Calculated properties

- Au1 Ca3 Pt2 in No. 65: r2SCAN meta-GGA compression modulus 70 GPa
- Hf3 Mg1 Pd4 in No. 123: r2SCAN meta-GGA compression modulus 141 GPa
- Ir1 Zn13 in No. 12: r2SCAN meta-GGA compression modulus 109 GPa
- C12H24Br2FeN24O6 in No. 2: r2SCAN+rVV10 compression modulus 25 GPa
- La1 Mg1 N1 Y2 in No. 123: r2SCAN meta-GGA compression modulus 68 GPa
- In1 Si1 Sr2 in No. 38: r2SCAN meta-GGA compression modulus 37 GPa
- B4 Ni2 Pt5 in No. 12: r2SCAN meta-GGA compression modulus 148 GPa
- Ca1 F5 In1 in No. 71: r2SCAN meta-GGA compression modulus 74 GPa
- Ag1 Al1 Au1 Mg1 in No. 216: r2SCAN meta-GGA compression modulus 105 GPa
- La3 Sc2 in No. 166: r2SCAN meta-GGA compression modulus 31 GPa
- Al10 B12 Ba8 O41 in No. 2: r2SCAN meta-GGA compression modulus 74 GPa
- orthorhombic VPO4 in No. 63: r2SCAN+U compression modulus 119 GPa
- B6 Nb1 Sc2 in No. 191: r2SCAN meta-GGA compression modulus 231 GPa
- Al3 Mg1 Zn1 in No. 11: r2SCAN meta-GGA compression modulus 67 GPa
- Cu3 Sc1 Y2 in No. 123: r2SCAN meta-GGA compression modulus 81 GPa
- K1 Ni1 Pa1 S3 in No. 63: r2SCAN meta-GGA compression modulus 42 GPa
- Ba1 La1 Rh1 Sr2 in No. 123: r2SCAN meta-GGA compression modulus 23 GPa
- Ca2 Mo1 Ni3 P4 in No. 115: r2SCAN meta-GGA compression modulus 128 GPa
- Mo1 O6 Ta1 V2 in No. 146: r2SCAN+U compression modulus 184 GPa
- C3 Hf5 Sn2 in No. 166: r2SCAN meta-GGA compression modulus 162 GPa
- Cr1 Ge3 Sm1 in No. 194: r2SCAN meta-GGA compression modulus 85 GPa
- Fe3 P1 W2 in No. 194: r2SCAN meta-GGA compression modulus 239 GPa
- ordered Sr0.5Ca0.5N in No. 12: r2SCAN meta-GGA compression modulus 55 GPa
- In1 Se6 Ta3 in No. 193: r2SCAN+rVV10 compression modulus 33 GPa
- Co5 Ga2 Mn1 in No. 139: r2SCAN meta-GGA compression modulus 190 GPa
- Sr3LaMn4O10 in Pm: r2SCAN+U compression modulus 116 GPa
- Ta2Se in P4/nmm: r2SCAN+rVV10 compression modulus 87 GPa
- Ag1 Au1 Ba2 Sb2 in No. 187: r2SCAN+rVV10 compression modulus 50 GPa
- Nb2 Zr1 in No. 194: r2SCAN meta-GGA compression modulus 145 GPa
- C8H6EuNO8 in No. 2: r2SCAN+rVV10 compression modulus 23 GPa
- Ag3 Al5 Ba1 in No. 63: r2SCAN meta-GGA compression modulus 71 GPa
- Al5 Cr2 Zr1 in No. 139: r2SCAN meta-GGA compression modulus 107 GPa